Crystal	Symmetry	Method	Interband ε2 (3 eV)	Interband ε2 (5 eV)
ScPt₂Si₂	#129	r²SCAN	14	7.6